[PET-MAD-S 1.6 (machine-learned potential)] monoclinic NaLi2F3 (space group P2/m), under biaxial strain of -1% in the (010) plane: E_strain = 0.816 meV/atom, average of the two in-plane principal stresses (tension taken as positive) = -1.354 GPa
[PET-OMat-S (machine-learned potential)] AgCuAl3 (space group P2/m), +1% uniaxial strain along [100], other dimensions held: E_strain = 0.637 meV/atom, uniaxial normal stress (compression negative) = 1.234 GPa